Crystal & Space group & Case & expt. & Theory & Remark & Result \\
\hline
(11-20) rhombohedral RhNaSe2 surface & R-3m, No. 166 & d_slab = 9.4 Å & - & HSE06 & - & calculated bandgap 0.5 eV \\
(11-20) rhombohedral ordered Ga0.4Al0.6P surface & R3m, No. 160 & d_slab = 7.7 Å & - & HSE06 & - & nearest-neighbor distance averaged over all atoms 2.330 Å; z_max − z_min of the slab's atomic positions 6.207 Å; shortest interatomic distance 2.315 Å \\
Fr2Se3 & Cmc21 & - & - & r2SCAN+D3(BJ) & - & E_f -0.9 eV/atom \\
Ta3S2 & I4/mmm & Hf substituting for Ta (10-fold site), 1 in 15 & - & r2SCAN+rVV10 & - & mean density of states in a window of roughly ±0.4 eV centred on E_F 0.498 states/eV per atom \\
trigonal Al6CoGe2 & P31m, No. 157 & neutral germanium vacancy (VGe), 27-atom cell, μ_i = μ_i(pure element) & - & HSE06 & doubtful: it includes the strain energy of another functional's geometry & defect formation enthalpy ΔH_f 1.5 eV \\
CsPdCl3 & Ibam & (110) surface, 8.3 Å film & - & r2SCAN+rVV10 & - & electron affinity 4.2 eV \\
Ca5As3 & P63/mcm & Ta substituting for Ca (14-fold site), 1 in 20 & - & PBEsol & - & energy of substitution 3.7 eV \\
BaAgSi & P213 & - & - & TASK & - & mean density of states in a window of roughly ±0.4 eV centred on E_F 0.452 states/eV per atom \\
(100) monoclinic B5As3Sb2 surface & C2, No. 5 & d_slab = 3.9 Å & - & r2SCAN+D3(BJ) & - & γ_surf 1.7 J/m2 \\
(001) tetragonal Ag3Pt2 surface & P42/m, No. 84 & d_slab = 8.0 Å & - & SevenNet-0 (machine-learned potential) & - & γ_surf 1.1 J/m2 \\
hexagonal SbSeCl & P63mc, No. 186 & bromine incorporated on the selenium sublattice (BrSe), substitution level 1/18 & - & r2SCAN+D4 & doubtful & energy of substitution 0.1 eV \\
(100) orthorhombic ordered CdSe0.4Te0.6 surface & Imm2, No. 44 & d_slab = 4.5 Å & bulk CdSe0.4Te0.6 (alloy): band gap 1.32 eV (minimum of gap versus composition) & r2SCAN & - & calculated bandgap 2.3 eV \\